Computed values

We ran DFT (PBEsol) on CsKSnCl6 (No. 216) (remark: doubtful: the cell and its end members may not have kept one structure) and found that its mixing energy relative to Cs2SnCl6 and K2SnCl6 in the Fm-3m structure is 3.889 meV per atom.